Calculated properties

Q: What does r2SCAN meta-GGA give for ordered Mg$_{0.2}$Hg$_{0.4}$Zn$_{0.4}$Te [R3m] (R3m site ordering, fraction of unlike pairs = 43%)?
A: The volume is 32.3 Å³ per atom.

Q: What does vdW-DF2 give for ordered Hf$_{0.25}$Zr$_{0.75}$N [C2/m] (uniaxial ε_[100] = +1.5%, ε$_⊥$ = 0)?
A: The density of states within about 0.2 eV of the Fermi level is 0.361 states/eV per atom, the energy relative to the unstrained cell is 3.114 meV/atom and the uniaxial stress, positive in tension is 5.309 GPa.

Task: estimate the HSE12s+SOC result for La$_2$Cu$_2$O$_5$ [Pbam] (-1.2% (001) biaxial strain).
Answer: calculated band gap 0.00 eV

Task: estimate the PBEsol+DMFT result for Sc4Fe2O [I4/mmm].
Answer: calculated band gap 0.00 eV

Q: What does SevenNet-0 (machine-learned potential) give for Co$_5$AgCu [I4mm]?
A: The elastic constant C44 is 63.68 GPa, the Poisson's ratio (Hill average) is 0.360, the longitudinal speed of sound in a polycrystal is 5.277 km/s, the transverse speed of sound in a polycrystal is 2.471 km/s and the elastic Debye temperature is 360.1 K.

Q: What does r2SCAN meta-GGA give for K2ZnGeSe4 [P4/nbm]?
A: The hole mass (harmonic mean over directions) is 0.973 m_e.

Q: What does MACE-MPA-0 (machine-learned potential) give for LiZrPtGa [F-43m]?
A: The volume is 15.8 Å³ per atom.

Task: estimate the r2SCANh result for La$_2$S$_2$Te [P$\bar{3}$m1].
Answer: calculated band gap 2.70 eV

Task: estimate the PET-OMAD-S (machine-learned potential) result for Cu$_4$Al [P2$_1$3] (under biaxial strain of +2% in the (110) plane, other dimensions fixed).
Answer: energy relative to the unstrained cell 8.527 meV/atom and mean in-plane stress, positive in tension 5.378 GPa

Q: What does r2SCAN meta-GGA give for ordered NaAuSe$_{0.5}$S$_{2.5}$ [C2]?
A: The hole mass (harmonic mean over directions) is 1.202 m_e.

Q: What does DFT (PBEsol) give for Y2TiN3 [Cmmm]?
A: The density of states within about 0.4 eV of the Fermi level is 0.271 states/eV per atom.

Q: What does r2SCAN+rVV10 give for C$_{10}$H$_{24}$N$_2$NiO$_6$ [C2] (1 GPa) (remark: without LO-TO splitting)?
A: The top optical phonon is 3485 cm⁻¹.